First-principles data

K3AgO (space group Pm-3m, cubic) by HSE06 => formation energy -0.54 eV per atom
Li2ZnH4 (space group Fd-3m, cubic) by PBE => formation energy -0.20 eV per atom
LiSrGaN2 (space group P3m1, trigonal) by r²SCAN => formation energy -0.66 eV per atom
LuZrRhZn (space group P4/nmm, tetragonal) by r²SCAN => formation energy -0.60 eV per atom
Li2SrMgP2 (space group P-3m1, trigonal) by r2SCANh => volume 18.4 Å³ per atom
LiBiO2 (space group Iba2) by r²SCAN => magnetic moment 0.00 μB per atom
Sr2CrReO6 (space group Fm-3m, cubic) by r²SCAN => density 7.11 g/cm³, energy above competing phases -43 meV/atom, cohesive energy 5.77 eV/atom, states at Fermi level 0.26 per eV per atom
Pt2CuB2 (space group P63/mmc, hexagonal) by r²SCAN => shear modulus 59 GPa, Young's modulus 163 GPa